Relaxed structures from a DFT study of these cases:
- tetrakis(dimethylamido)hafnium adsorbed on a full inhibitor layer of phenol (bound by phenol → C6H5O* + H*; 1.7 per nm²) on amorphous Si3N4 with 4.3 NH2 and 4.3 NH per nm²
- the reaction N-H* + Hf(NMe2)4 → N-Hf(NMe2)3* + HNMe2 (Hf(NMe2)4 = tetrakis(dimethylamido)hafnium) at a full inhibitor layer of phenol (bound by phenol → C6H5O* + H*; 1.7 per nm²) on amorphous Si3N4 with 4.3 NH2 and 4.3 NH per nm²
- the reaction [C6H5O]* + Hf(NMe2)4 → NMe2* + [C6H5O]Hf(NMe2)3 (Hf(NMe2)4 = tetrakis(dimethylamido)hafnium) at a full inhibitor layer of phenol (bound by phenol → C6H5O* + H*; 1.7 per nm²) on amorphous Si3N4 with 4.3 NH2 and 4.3 NH per nm²
- tetrakis(dimethylamido)hafnium adsorbed on a full inhibitor layer of phenol (bound by phenol → C6H5O* + H*; 1.7 per nm²), less one molecule per cell, on amorphous Si3N4 with 4.3 NH2 and 4.3 NH per nm²
- the reaction N-H* + Hf(NMe2)4 → N-Hf(NMe2)3* + HNMe2 (Hf(NMe2)4 = tetrakis(dimethylamido)hafnium) at a full inhibitor layer of phenol (bound by phenol → C6H5O* + H*; 1.7 per nm²), less one molecule per cell, on amorphous Si3N4 with 4.3 NH2 and 4.3 NH per nm²
- the reaction [C6H5O]* + Hf(NMe2)4 → NMe2* + [C6H5O]Hf(NMe2)3 (Hf(NMe2)4 = tetrakis(dimethylamido)hafnium) at a full inhibitor layer of phenol (bound by phenol → C6H5O* + H*; 1.7 per nm²), less one molecule per cell, on amorphous Si3N4 with 4.3 NH2 and 4.3 NH per nm²

They can include metastable forms and reference structures, such as a clean host or a free molecule. Learned potentials proposed many of the starting structures, and made any amorphous part.

A slab (C18H57HfN49O2Si31), relaxed in r2SCAN+rVV10 with the first 39 atoms held:
158
Lattice="10.7284 0 0 0.5929 10.8538 0 0 0 30" pbc="T T F"
H 2.188 4.547 6
H 5.754 2.33 6.18
H 10.494 4.261 6.169
H 3.997 7.335 6.398
H 6.981 8.052 6.417
H 3.483 2.948 6.589
H 6.258 10.457 6.727
H 5.228 4.859 6.786
Si 1.007 4.577 6.898
H 1.956 8.568 7.009
H 10.335 1.802 7.178
N 3.734 6.919 7.282
Si 5.192 1.868 7.478
N 3.711 2.662 7.536
N 8.811 6.255 7.483
H 2.967 10.382 7.474
N 5.474 0.144 7.553
H 8.732 0.884 7.606
H 11.187 8.916 7.608
N 0.959 6.191 7.706
Si 7.428 7.49 7.714
N 8.138 0.096 7.828
Si 4.791 5.75 7.882
Si 2.231 7.385 7.867
N 10.335 8.554 8.019
N 1.193 3.546 8.275
Si 10.277 6.88 8.401
N 3.258 10.443 8.433
Si 10.619 2.415 8.501
N 6.178 6.616 8.522
Si 6.697 0.455 8.707
N 6.376 2.136 8.839
Si 2.889 3.427 8.774
Si 9.291 9.658 8.783
Si 8.696 4.95 8.914
N 7.897 8.588 8.904
N 9.094 3.269 8.985
N 3.942 4.813 9.137
N 2.371 7.853 9.543
N 0.533 1.161 9.537
Si 2.243 0.785 9.612
Si 3.488 9.241 9.61
Si 7.528 3.028 9.79
N 9.785 5.968 9.792
N 7.262 4.733 9.87
N 3.086 2.233 9.999
N 4.959 8.58 10.021
Si 6.623 8.906 10.043
Si 6.432 6.191 10.217
N 7.017 10.535 10.343
N 9.53 10.693 10.283
Si 10.449 0.339 10.837
Si 3.964 5.006 10.849
N 3.348 10.513 10.8
Si 1.99 7.016 11.123
N 7.031 7.583 11.108
N 5.035 6.216 11.269
N 0.862 9.656 11.275
N 8.067 2.544 11.353
N 2.353 5.284 11.352
Si 10.05 5.758 11.447
H 1.86 9.642 11.418
Si 8.335 10.448 11.497
N 4.665 3.668 11.605
Si 4.683 7.872 11.636
Si 3.634 2.354 11.655
N 0.41 7.04 11.745
N 10.576 4.143 11.821
H 7.327 2.539 12.049
Si 9.565 2.778 12.23
N 3.001 7.912 12.22
N 9.007 8.945 12.246
N 10.506 1.325 12.268
Si 10.688 8.628 12.287
Si 4.145 10.544 12.32
N 4.501 1.093 12.406
H 5.296 3.861 12.37
Si 1.474 4.175 12.414
N 8.738 6.056 12.531
Si 7.98 7.591 12.516
N 2.197 2.613 12.585
N 5.138 9.185 12.645
N 7.221 0.342 12.972
Si 1.244 1.291 13.335
H 5.789 9.115 13.422
N 2.771 10.64 13.361
Si 5.763 1.052 13.542
H 8.945 5.696 13.461
Si 2.432 8.954 13.611
H 8.316 10.749 13.734
N 0.741 8.792 13.82
N 9.076 3.025 13.898
H 8.341 3.723 13.965
N 7.179 7.855 14.014
N 6.022 2.671 14.082
N 1.296 4.722 14.095
H 0.948 5.679 14.143
H 4.102 6.259 14.118
H 8.676 2.154 14.239
H 5.143 3.113 14.33
H 6.62 7.134 14.452
H 2.17 4.717 14.618
H 11.158 8.254 14.616
H 7.722 8.34 14.713
O 5.277 0.067 14.783
N 0.862 1.772 14.898
H 6.651 2.79 14.868
O 3.141 8.586 15.04
H 7.439 5.374 15.101
H 9.638 7.163 15.083
C 4.146 6.399 15.194
H 9.295 0.556 15.449
H 0.928 0.999 15.555
H 5.134 4.54 15.591
Hf 10.59 3.433 15.793
C 3.642 7.57 15.764
N 9.423 5.214 15.92
C 7.986 5.176 16.043
C 4.714 5.437 16.024
C 9.924 6.562 15.967
H 11.018 6.569 16.047
C 5.295 0.138 16.141
H 7.758 0.76 16.344
H 4.528 2.141 16.292
H 6.51 8.952 16.306
C 8.855 0.85 16.409
H 7.658 4.192 16.398
C 4.915 1.287 16.833
N 9.281 2.177 16.788
H 7.614 5.921 16.765
H 9.545 7.118 16.842
C 6.285 9.86 16.85
H 2.327 2.3 17.027
H 9.171 0.092 17.147
C 3.696 7.75 17.147
N 1.064 3.944 17.384
C 4.79 5.62 17.398
H 3.309 8.674 17.56
C 2.148 3.067 17.781
H 3.085 3.626 17.921
H 5.256 4.867 18.022
C 4.269 6.782 17.955
C 8.832 2.491 18.13
C 5.008 1.315 18.22
H 7.739 2.39 18.229
H 10.706 5.555 18.181
C 6.366 9.897 18.234
H 9.101 3.516 18.397
C 0.84 4.933 18.417
H 1.714 5.587 18.553
H 1.931 2.559 18.735
H 4.719 2.214 18.751
H 6.681 9.009 18.77
C 5.451 0.204 18.927
H 9.282 1.821 18.88
H 4.313 6.94 19.026
H 0.647 4.452 19.39
H 5.527 0.239 20.006

A slab (C12H40N46O2Si31), relaxed in r2SCAN+rVV10 with the first 39 atoms held:
131
Lattice="10.7284 0 0 0.5929 10.8538 0 0 0 27.5" pbc="T T F"
H 2.188 4.547 6
H 5.754 2.33 6.18
H 10.494 4.261 6.169
H 3.997 7.335 6.398
H 6.981 8.052 6.417
H 3.483 2.948 6.589
H 6.258 10.457 6.727
H 5.228 4.859 6.786
Si 1.007 4.577 6.898
H 1.956 8.568 7.009
H 10.335 1.802 7.178
N 3.734 6.919 7.282
Si 5.192 1.868 7.478
N 3.711 2.662 7.536
N 8.811 6.255 7.483
H 2.967 10.382 7.474
N 5.474 0.144 7.553
H 8.732 0.884 7.605
H 11.187 8.916 7.608
N 0.959 6.191 7.706
Si 7.428 7.49 7.714
N 8.138 0.096 7.828
Si 4.791 5.75 7.882
Si 2.231 7.385 7.867
N 10.335 8.554 8.019
N 1.193 3.546 8.275
Si 10.277 6.88 8.401
N 3.258 10.443 8.433
Si 10.619 2.415 8.501
N 6.178 6.616 8.522
Si 6.697 0.455 8.707
N 6.376 2.136 8.839
Si 2.889 3.427 8.774
Si 9.291 9.658 8.783
Si 8.696 4.95 8.914
N 7.897 8.588 8.904
N 9.094 3.269 8.985
N 3.942 4.813 9.137
N 2.371 7.853 9.543
N 0.523 1.153 9.532
Si 2.235 0.785 9.611
Si 3.478 9.242 9.615
Si 7.533 3.029 9.793
N 9.792 5.963 9.785
N 7.257 4.732 9.862
N 3.059 2.238 10.014
N 4.951 8.591 10.031
Si 6.616 8.909 10.036
Si 6.436 6.192 10.22
N 7.009 10.534 10.34
N 9.518 10.682 10.28
Si 10.435 0.328 10.823
Si 3.956 5.005 10.848
N 3.337 10.518 10.806
Si 1.991 7 11.109
N 7.006 7.604 11.122
N 2.338 5.272 11.313
N 5.037 6.208 11.264
N 0.842 9.648 11.272
N 8.06 2.573 11.371
Si 10.05 5.75 11.441
H 1.836 9.638 11.436
Si 8.329 10.427 11.491
N 4.625 3.669 11.626
Si 4.713 7.866 11.636
Si 3.598 2.359 11.676
N 0.411 7.038 11.726
N 10.574 4.141 11.823
H 7.305 2.672 12.046
N 3.009 7.889 12.215
N 10.473 1.315 12.255
Si 9.547 2.798 12.263
Si 10.688 8.598 12.296
N 9.003 8.935 12.276
Si 4.136 10.549 12.322
N 4.474 1.106 12.44
H 5.256 3.823 12.403
Si 1.466 4.202 12.441
N 8.712 6.049 12.475
Si 7.968 7.579 12.541
N 2.162 2.602 12.637
N 5.155 9.204 12.64
N 7.231 0.351 12.941
Si 1.196 1.241 13.283
H 8.679 5.482 13.311
N 2.749 10.613 13.367
Si 5.812 1.124 13.497
H 5.632 9.112 13.524
Si 2.451 8.893 13.6
H 8.363 10.84 13.719
N 0.767 8.616 13.844
N 9.083 3.115 13.917
N 6.167 2.727 13.959
H 7.13 3.011 14.149
N 1.331 4.823 14.052
H 1.012 5.785 14.131
N 7.222 7.711 14.073
H 4.136 6.205 14.196
H 9.717 3.782 14.348
H 9.095 2.282 14.497
H 5.509 3.247 14.516
H 6.66 7 14.515
H 11.124 9.23 14.563
H 2.137 4.715 14.655
H 7.341 8.522 14.657
O 5.447 0.174 14.833
N 0.7 1.45 14.919
O 3.29 8.611 14.988
H 3.607 2.103 15.068
H 0.486 2.391 15.221
C 4.051 6.342 15.269
H 1.36 1.044 15.571
H 4.746 4.373 15.785
C 3.578 7.554 15.776
C 4.79 0.539 15.963
C 3.865 1.584 15.986
C 4.387 5.324 16.157
H 6.352 9.857 17.094
C 5.645 10.678 17.13
C 3.241 1.927 17.181
H 2.533 2.748 17.191
C 3.451 7.73 17.155
C 4.261 5.492 17.531
H 3.098 8.688 17.518
C 3.793 6.705 18.023
H 4.526 4.685 18.202
C 4.414 0.167 18.312
C 3.507 1.222 18.348
H 3.691 6.854 19.092
H 5.22 10.457 19.213
H 3.015 1.492 19.274

A slab (C20H64HfN50O2Si31), relaxed in r2SCAN+rVV10 with the first 39 atoms held:
168
Lattice="10.7284 0 0 0.5929 10.8538 0 0 0 30" pbc="T T F"
H 2.188 4.547 6
H 5.754 2.33 6.18
H 10.494 4.261 6.169
H 3.997 7.335 6.398
H 6.981 8.052 6.417
H 3.483 2.948 6.589
H 6.258 10.457 6.727
H 5.228 4.859 6.786
Si 1.007 4.577 6.898
H 1.956 8.568 7.009
H 10.335 1.802 7.178
N 3.734 6.919 7.282
Si 5.192 1.868 7.478
N 3.711 2.662 7.536
N 8.811 6.255 7.483
H 2.967 10.382 7.474
N 5.474 0.144 7.553
H 8.732 0.884 7.606
H 11.187 8.916 7.608
N 0.959 6.191 7.706
Si 7.428 7.49 7.714
N 8.138 0.096 7.828
Si 4.791 5.75 7.882
Si 2.231 7.385 7.867
N 10.335 8.554 8.019
N 1.193 3.546 8.275
Si 10.277 6.88 8.401
N 3.258 10.443 8.433
Si 10.619 2.415 8.501
N 6.178 6.616 8.522
Si 6.697 0.455 8.707
N 6.376 2.136 8.839
Si 2.889 3.427 8.774
Si 9.291 9.658 8.783
Si 8.696 4.95 8.914
N 7.897 8.588 8.904
N 9.094 3.269 8.985
N 3.942 4.813 9.137
N 2.371 7.853 9.543
N 0.531 1.17 9.534
Si 2.24 0.786 9.614
Si 3.471 9.245 9.621
Si 7.532 3.031 9.796
N 9.798 5.959 9.786
N 7.257 4.736 9.859
N 3.071 2.235 10.016
N 4.943 8.585 10.025
Si 6.601 8.911 10.019
Si 6.424 6.19 10.222
N 6.995 10.535 10.331
N 9.507 10.733 10.258
Si 10.433 0.345 10.809
N 3.328 10.521 10.816
Si 3.957 4.984 10.852
Si 2.003 6.997 11.11
N 6.957 7.623 11.14
N 0.833 9.65 11.195
N 2.339 5.264 11.313
N 5.03 6.193 11.266
N 8.056 2.589 11.383
Si 10.065 5.747 11.442
H 1.82 9.636 11.401
Si 8.326 10.444 11.459
N 4.631 3.647 11.634
Si 4.723 7.857 11.645
Si 3.603 2.333 11.685
N 0.423 7.039 11.731
N 10.586 4.147 11.864
H 7.301 2.715 12.051
N 3.009 7.897 12.214
Si 10.682 8.62 12.233
N 9.001 8.944 12.181
N 10.463 1.309 12.261
Si 9.546 2.799 12.275
N 8.702 6.045 12.443
Si 4.092 10.52 12.356
N 4.46 1.067 12.47
H 5.204 3.824 12.454
Si 1.491 4.198 12.461
Si 7.994 7.592 12.509
N 2.163 2.584 12.638
N 5.077 9.156 12.73
N 7.209 0.332 12.923
H 5.983 9.336 13.13
Si 1.189 1.229 13.285
H 8.683 5.512 13.301
N 2.712 10.589 13.396
Si 5.806 1.115 13.519
Si 2.409 8.832 13.641
H 7.785 0.006 13.693
N 0.675 8.714 13.794
N 9.063 3.098 13.931
N 6.129 2.716 14.015
N 1.436 4.817 14.079
N 7.377 7.75 14.09
H 7.103 2.992 14.163
H 1.174 5.793 14.19
H 11.063 9.495 14.349
H 9.662 3.8 14.355
H 9.127 2.27 14.514
H 4.585 7.011 14.491
H 6.719 7.093 14.479
H 7.28 8.65 14.534
H 5.526 3.118 14.719
H 2.239 4.647 14.673
O 5.526 0.134 14.853
N 0.69 1.485 14.922
H 9.671 6.275 15.115
N 3.044 8.26 15.122
H 3.554 1.899 15.198
H 0.542 2.451 15.185
C 4.342 7.673 15.326
H 5.137 8.425 15.419
H 1.338 1.069 15.58
H 4.77 4.821 15.715
C 4.904 0.438 16.019
C 3.885 1.385 16.095
H 10.012 4.867 16.137
C 9.62 5.889 16.142
H 9.855 8.517 16.079
H 4.328 7.076 16.241
H 1.553 9.314 16.172
C 2.563 8.929 16.318
H 8.558 5.843 16.43
H 6.967 3.939 16.495
H 3.211 9.759 16.629
C 4.95 4.615 16.765
N 10.383 6.723 17.047
C 9.847 8.068 17.082
H 6.691 9.873 17.088
C 6.174 4.132 17.209
O 2.729 5.318 17.222
H 2.522 8.217 17.155
C 5.897 10.607 17.167
C 3.281 1.647 17.319
H 0.253 3.271 17.32
H 2.505 2.401 17.375
H 8.803 8.072 17.433
C 3.912 4.857 17.67
H 10.433 8.707 17.747
Hf 1.108 5.942 18.227
C 4.687 0.018 18.381
H 9.587 3.016 18.378
C 10.679 3.153 18.366
C 3.674 0.968 18.465
C 6.387 3.884 18.561
H 0.404 2.216 18.723
H 7.341 3.503 18.904
C 4.135 4.611 19.031
N 0.377 4.287 19.159
H 5.597 10.334 19.268
H 3.205 1.191 19.416
H 3.665 7.48 19.387
C 5.361 4.128 19.466
N 1.592 7.29 19.634
H 3.329 4.778 19.742
H 2.835 8.991 19.788
C 2.853 7.909 19.979
H 10.261 7.335 20.075
H 11.078 8.894 20.249
C 0.471 7.81 20.392
H 5.512 3.933 20.522
C 10.801 4.101 20.56
H 9.719 3.989 20.733
H 0.559 3.199 20.959
H 3.097 7.759 21.041
H 0.42 4.954 21.147
H 0.583 7.623 21.469

A molecule (C12H23HfN3O), relaxed in r2SCAN+rVV10:
40
C12H23HfN3O
O 0.216 -1.307 -0.23
C 1.109 -1.934 -1.007
C 2.032 -1.208 -1.768
C 2.951 -1.873 -2.567
C 2.967 -3.262 -2.623
C 2.05 -3.982 -1.866
C 1.125 -3.33 -1.062
H 2.009 -0.124 -1.721
H 3.661 -1.299 -3.152
H 3.687 -3.776 -3.247
H 2.053 -5.066 -1.901
H 0.406 -3.883 -0.47
Hf -0.546 0.373 0.477
C -2.991 -0.988 1.401
N -2.547 0.207 0.708
C -3.649 1.002 0.217
H -3.596 -1.639 0.755
H -2.134 -1.58 1.746
H -3.592 -0.744 2.288
H -3.277 1.884 -0.307
H -4.295 1.345 1.038
H -4.283 0.433 -0.478
C 1.74 0.765 2.251
N 0.29 0.832 2.254
C -0.251 1.129 3.56
H 2.119 0.523 1.249
H 2.118 -0.01 2.933
H 2.193 1.722 2.546
H -1.34 1.155 3.52
H 0.048 0.376 4.304
H 0.099 2.104 3.927
C 0.547 3.158 -0.624
N -0.161 1.908 -0.772
C -0.641 1.696 -2.126
H 0.896 3.275 0.402
H 1.419 3.212 -1.293
H -0.096 4.017 -0.863
H -1.151 0.727 -2.213
H -1.362 2.468 -2.43
H 0.178 1.694 -2.859

A slab (C14H58HfN50OSi31), relaxed in r2SCAN+rVV10 with the first 39 atoms held:
155
Lattice="10.7284 0 0 0.5929 10.8538 0 0 0 30" pbc="T T F"
H 2.188 4.547 6
H 5.754 2.33 6.18
H 10.494 4.261 6.169
H 3.997 7.335 6.398
H 6.981 8.052 6.417
H 3.483 2.948 6.589
H 6.258 10.457 6.727
H 5.228 4.859 6.786
Si 1.007 4.577 6.898
H 1.956 8.568 7.009
H 10.335 1.802 7.178
N 3.734 6.919 7.282
Si 5.192 1.868 7.478
N 3.711 2.662 7.536
N 8.811 6.255 7.483
H 2.967 10.382 7.474
N 5.474 0.144 7.553
H 8.732 0.884 7.606
H 11.187 8.916 7.608
N 0.959 6.191 7.706
Si 7.428 7.49 7.714
N 8.138 0.096 7.828
Si 4.791 5.75 7.882
Si 2.231 7.385 7.867
N 10.335 8.554 8.019
N 1.193 3.546 8.275
Si 10.277 6.88 8.401
N 3.258 10.443 8.433
Si 10.619 2.415 8.501
N 6.178 6.616 8.522
Si 6.697 0.455 8.707
N 6.376 2.136 8.839
Si 2.889 3.427 8.774
Si 9.291 9.658 8.783
Si 8.696 4.95 8.914
N 7.897 8.588 8.904
N 9.094 3.269 8.985
N 3.942 4.813 9.137
N 2.371 7.853 9.543
Si 2.23 0.791 9.613
N 0.514 1.125 9.555
Si 3.465 9.258 9.633
Si 7.536 3.027 9.794
N 9.789 5.957 9.788
N 7.257 4.73 9.869
N 3.067 2.242 10.004
Si 6.633 8.905 10.044
N 4.96 8.638 10.056
Si 6.426 6.191 10.215
N 7.049 10.535 10.345
N 9.6 10.556 10.33
Si 3.946 5.049 10.839
N 3.33 10.537 10.816
Si 10.507 0.252 10.91
Si 1.944 7.035 11.089
N 7.049 7.573 11.082
N 2.32 5.322 11.271
N 5.02 6.256 11.262
N 8.096 2.543 11.351
Si 10.021 5.735 11.449
Si 8.344 10.413 11.517
Si 3.636 2.399 11.648
N 4.643 3.72 11.595
Si 4.647 7.904 11.632
N 0.904 9.642 11.612
N 11.086 7.037 11.736
N 10.585 4.149 11.838
H 7.35 2.616 12.039
N 2.979 7.951 12.159
N 10.542 1.336 12.279
Si 9.578 2.783 12.26
Si 4.2 10.602 12.296
N 4.537 1.146 12.382
H 5.269 3.863 12.38
Si 1.495 4.253 12.409
Si 10.558 8.549 12.392
N 8.902 8.904 12.357
N 8.699 6.026 12.518
Si 7.898 7.526 12.546
N 2.213 2.678 12.604
N 5.183 9.213 12.661
Si 2.03 9.288 12.875
N 7.26 0.376 12.954
Si 1.27 1.365 13.304
H 8.648 5.459 13.354
N 2.829 10.724 13.381
Si 5.846 1.18 13.489
H 5.136 9.058 13.662
H 8.346 10.824 13.745
N 6.188 2.799 13.896
N 9.075 3.049 13.906
N 0.743 8.732 13.876
N 1.471 4.901 14.011
H 7.162 3.047 14.108
H 1.274 5.893 14.076
N 7.108 7.573 14.114
H 6.237 7.039 14.157
H 9.546 3.821 14.361
H 6.881 8.535 14.357
H 9.223 2.231 14.489
H 5.538 3.306 14.48
H 2.282 4.693 14.578
H 0.801 8.08 14.643
H 3.566 7.282 14.697
O 5.388 0.29 14.833
N 0.837 1.679 14.936
H 4.265 4.814 14.947
H 0.703 2.651 15.183
H 8.895 9.005 15.296
H 1.471 1.26 15.603
H 10.408 5.238 15.587
H 9.77 6.883 15.623
C 4.018 7.44 15.692
H 4.412 8.46 15.733
H 3.686 10.52 15.855
C 4.909 0.78 16.016
C 4.574 5.131 15.961
N 5.064 6.486 15.976
H 8.385 10.519 16.065
C 9.82 5.945 16.188
H 5.345 4.434 16.308
C 8.683 9.475 16.259
H 6.636 1.978 16.443
H 3.197 7.385 16.429
C 3.67 0.339 16.477
H 8.98 3.385 16.527
N 8.489 5.451 16.48
H 3.704 4.988 16.624
Hf 6.987 6.847 16.672
C 5.66 1.664 16.79
H 9.635 9.522 16.813
N 7.657 8.767 16.998
H 10.407 6.138 17.105
C 8.545 4.176 17.158
H 7.543 3.857 17.453
C 3.188 0.785 17.702
C 5.157 2.121 18.003
H 2.227 0.429 18.056
H 9.157 4.223 18.072
H 7.12 10.49 18.102
C 7.414 9.447 18.264
C 3.922 1.686 18.466
H 4.396 6.332 18.475
H 5.745 2.814 18.595
N 6.486 6.357 18.59
H 6.617 8.956 18.822
H 8.317 9.457 18.896
H 8.525 6.389 19.113
C 5.19 6.242 19.216
H 3.54 2.038 19.416
C 7.542 6.267 19.579
H 5.071 5.276 19.733
H 5.034 7.025 19.977
H 7.536 5.296 20.097
H 7.443 7.046 20.351

A slab (C14H58HfN50OSi31), relaxed in r2SCAN+rVV10 with the first 39 atoms held:
155
Lattice="10.7284 0 0 0.5929 10.8538 0 0 0 30" pbc="T T F"
H 2.188 4.547 6
H 5.754 2.33 6.18
H 10.494 4.261 6.169
H 3.997 7.335 6.398
H 6.981 8.052 6.417
H 3.483 2.948 6.589
H 6.258 10.457 6.727
H 5.228 4.859 6.786
Si 1.007 4.577 6.898
H 1.956 8.568 7.009
H 10.335 1.802 7.178
N 3.734 6.919 7.282
Si 5.192 1.868 7.478
N 3.711 2.662 7.536
N 8.811 6.255 7.483
H 2.967 10.382 7.474
N 5.474 0.144 7.553
H 8.732 0.884 7.606
H 11.187 8.916 7.608
N 0.959 6.191 7.706
Si 7.428 7.49 7.714
N 8.138 0.096 7.828
Si 4.791 5.75 7.882
Si 2.231 7.385 7.867
N 10.335 8.554 8.019
N 1.193 3.546 8.275
Si 10.277 6.88 8.401
N 3.258 10.443 8.433
Si 10.619 2.415 8.501
N 6.178 6.616 8.522
Si 6.697 0.455 8.707
N 6.376 2.136 8.839
Si 2.889 3.427 8.774
Si 9.291 9.658 8.783
Si 8.696 4.95 8.914
N 7.897 8.588 8.904
N 9.094 3.269 8.985
N 3.942 4.813 9.137
N 2.371 7.853 9.543
Si 2.227 0.788 9.623
N 0.507 1.122 9.565
Si 3.465 9.256 9.635
Si 7.536 3.028 9.8
N 9.797 5.962 9.774
N 7.26 4.729 9.87
N 3.051 2.252 10.025
N 4.951 8.62 10.044
Si 6.618 8.892 10.029
Si 6.427 6.187 10.213
N 7.037 10.522 10.337
N 9.595 10.525 10.338
Si 3.94 5.056 10.839
N 3.339 10.535 10.824
Si 10.49 0.259 10.92
Si 1.954 7.054 11.099
N 7.043 7.571 11.074
N 8.139 2.534 11.329
N 2.328 5.344 11.297
N 5.024 6.248 11.26
Si 10.044 5.741 11.425
Si 8.327 10.335 11.499
N 4.626 3.725 11.623
Si 4.673 7.9 11.644
N 0.895 9.658 11.639
Si 3.61 2.407 11.675
N 11.092 7.053 11.734
N 10.628 4.146 11.758
H 7.582 1.917 11.911
Si 9.6 2.838 12.23
N 2.992 7.968 12.17
N 10.52 1.349 12.293
Si 4.208 10.596 12.312
N 4.527 1.158 12.396
Si 1.494 4.283 12.435
Si 10.55 8.551 12.409
N 8.881 8.878 12.381
H 5.12 3.951 12.475
N 8.71 5.996 12.465
Si 7.882 7.478 12.548
N 5.215 9.23 12.63
N 2.196 2.688 12.662
N 7.26 0.42 12.874
Si 2.034 9.292 12.889
H 8.654 5.332 13.231
Si 1.257 1.359 13.296
N 2.828 10.738 13.391
Si 5.842 1.19 13.479
H 6.908 3.342 13.532
H 7.906 0.225 13.635
H 5.422 9.036 13.602
N 9.157 3.321 13.835
N 0.738 8.743 13.896
N 1.404 4.964 14.002
N 7.012 7.459 14.026
N 6.3 2.725 14.051
H 1.386 5.969 14.094
H 9.84 3.87 14.346
H 8.546 2.813 14.458
H 6.838 6.577 14.482
H 0.787 8.075 14.651
H 7.193 8.174 14.717
O 5.29 0.364 14.815
H 5.771 3.203 14.76
H 1.809 4.507 14.818
H 10.521 2.04 14.906
H 3.918 3.783 14.935
N 0.719 1.613 14.961
H 0.568 0.684 15.357
H 3.396 2.172 15.428
H 7.819 0.818 15.595
C 6.594 10.528 15.745
C 3.668 3.159 15.81
H 8.98 5.205 15.94
C 7.926 10.818 16.051
H 4.912 9.276 16.167
H 2.463 0.116 16.318
H 3.221 5.753 16.273
H 4.582 3.038 16.42
H 10.67 5.44 16.4
C 5.949 9.482 16.407
N 2.6 3.75 16.576
H 7.84 3.041 16.663
C 9.721 5.008 16.734
H 2.047 9.641 16.906
N 9.865 3.593 17.007
C 8.615 10.037 16.972
C 3 5.044 17.091
H 9.653 10.27 17.186
C 2.554 10.576 17.206
Hf 0.964 2.703 17.296
C 6.642 8.718 17.337
C 8.615 3.013 17.448
H 9.385 5.566 17.623
C 7.981 8.981 17.615
H 8.749 1.966 17.735
H 3.912 4.973 17.707
H 2.214 5.475 17.714
N 1.038 0.684 17.773
H 6.133 7.904 17.841
H 3.337 10.293 17.927
H 8.199 3.546 18.318
H 8.52 8.377 18.334
H 11.251 10.084 18.845
C 0.475 0.174 19.007
N 1.131 3.381 19.22
H 3.008 2.429 19.291
H 10.508 0.892 19.446
H 10.066 4.411 19.523
H 1.847 10.817 19.758
C 2.347 3.031 19.924
C 0.256 4.163 20.055
H 2.913 3.924 20.235
H 0.729 5.106 20.378
H 2.142 2.446 20.834
H 10.707 3.623 20.975

A slab (C6H34N46OSi31), relaxed in r2SCAN+rVV10 with the first 39 atoms held:
118
Lattice="10.7284 0 0 0.5929 10.8538 0 0 0 27.5" pbc="T T F"
H 2.188 4.547 6
H 5.754 2.33 6.18
H 10.494 4.261 6.169
H 3.997 7.335 6.398
H 6.981 8.052 6.417
H 3.483 2.948 6.589
H 6.258 10.457 6.727
H 5.228 4.859 6.786
Si 1.007 4.577 6.898
H 1.956 8.568 7.009
H 10.335 1.802 7.178
N 3.734 6.919 7.282
Si 5.192 1.868 7.478
N 3.711 2.662 7.536
N 8.811 6.255 7.483
H 2.967 10.382 7.474
N 5.474 0.144 7.553
H 8.732 0.884 7.605
H 11.187 8.916 7.608
N 0.959 6.191 7.706
Si 7.428 7.49 7.714
N 8.138 0.096 7.828
Si 4.791 5.75 7.882
Si 2.231 7.385 7.867
N 10.335 8.554 8.019
N 1.193 3.546 8.275
Si 10.277 6.88 8.401
N 3.258 10.443 8.433
Si 10.619 2.415 8.501
N 6.178 6.616 8.522
Si 6.697 0.455 8.707
N 6.376 2.136 8.839
Si 2.889 3.427 8.774
Si 9.291 9.658 8.783
Si 8.696 4.95 8.914
N 7.897 8.588 8.904
N 9.094 3.269 8.985
N 3.942 4.813 9.137
N 2.371 7.853 9.543
Si 2.234 0.788 9.619
N 0.515 1.127 9.562
Si 3.469 9.256 9.633
Si 7.536 3.03 9.791
N 9.799 5.953 9.779
N 7.257 4.731 9.865
N 3.065 2.245 10.011
N 4.957 8.62 10.035
Si 6.625 8.904 10.04
Si 6.426 6.191 10.211
N 7.043 10.535 10.342
N 9.596 10.555 10.335
Si 3.95 5.048 10.839
N 3.345 10.536 10.821
Si 10.504 0.255 10.913
Si 1.951 7.044 11.095
N 7.046 7.573 11.075
N 8.105 2.551 11.349
N 2.33 5.328 11.295
N 5.024 6.25 11.261
Si 10.03 5.738 11.434
Si 8.332 10.406 11.515
N 4.651 3.718 11.601
Si 4.665 7.901 11.633
N 0.901 9.645 11.616
Si 3.634 2.402 11.655
N 11.087 7.044 11.734
N 10.593 4.15 11.824
H 7.358 2.55 12.033
N 2.989 7.957 12.165
N 10.542 1.341 12.287
Si 9.585 2.793 12.254
Si 4.207 10.596 12.315
N 4.531 1.156 12.4
H 5.223 3.889 12.421
Si 1.49 4.257 12.414
Si 10.548 8.555 12.392
N 8.885 8.904 12.366
N 8.702 6.017 12.485
Si 7.883 7.513 12.546
N 2.215 2.689 12.622
N 5.208 9.224 12.617
N 7.262 0.405 12.947
Si 2.031 9.286 12.876
Si 1.275 1.363 13.306
H 8.604 5.382 13.264
N 2.824 10.724 13.383
Si 5.833 1.182 13.5
H 5.473 9.039 13.575
H 7.8 0.025 13.72
N 9.103 3.118 13.909
N 0.734 8.737 13.876
N 6.18 2.771 14.018
N 1.4 4.89 14.035
N 7.036 7.524 14.041
H 7.153 3.065 14.137
H 1.111 5.862 14.075
H 9.717 3.817 14.318
H 9.217 2.292 14.49
H 6.75 6.656 14.466
H 2.26 4.797 14.563
H 0.785 8.074 14.634
H 5.565 3.203 14.693
H 7.274 8.205 14.747
O 5.224 0.314 14.796
N 0.846 1.673 14.945
H 0.832 2.644 15.23
H 1.391 1.13 15.6
H 7.698 0.816 15.716
C 6.457 10.539 15.806
H 4.748 9.309 16.167
C 7.764 10.851 16.192
C 5.765 9.526 16.474
C 8.377 10.127 17.209
C 6.385 8.818 17.493
H 9.395 10.372 17.488
C 7.697 9.105 17.86
H 5.841 8.03 18.002
H 8.181 8.543 18.648
